B3 aluminum phosphide, point defect Ar$_{i}$ by DD-RSH-CAM -> nearest-neighbour distance d$_{NN}$ of Ar (neighbour: Al), charge 0 2.50 Å